Q: What does r2SCAN ΔSCF on r2SCAN+rVV10 geometries give for an S atom (bonded to H and C, and to 2 Ta of the surface) of intact adsorbed EtSH on clean Ta(110) surface (areal coverage of 0.81 per square nanometer) (remark: not checked against measurements; at best metastable, as a reacted form is lower)?
A: The core-level S 2p3/2 binding-energy shift (relative to S bonded to H and C in gaseous EtSH, after adding the adsorbate-free surface's work function) is -0.50 eV, the initial-state part of the S 2p3/2 shift (relative to S bonded to H and C in gaseous EtSH, after adding the adsorbate-free surface's work function) is 2.81 eV and the final-state (screening) part of the S 2p3/2 shift (relative to S bonded to H and C in gaseous EtSH, after adding the adsorbate-free surface's work function) is -3.31 eV.

Task: estimate the PBEsol result for the band of the bend of OH bonded to Si (mixed with the motion of the slab's own bonds; the higher in wavenumber of 2 such; one mode per cell) at the reacting site before the step O-H* + SiCl4 → O-SiCl3* + HCl on amorphous SiO2 with 4.1 OH per nm² (1.5 nm² cell) (remark: such values missed their lab check in r2SCAN+rVV10; one small patch, and a learned potential made the glass; less sure, as it couples to atoms that were held).
Answer: harmonic wavenumber 852 cm-1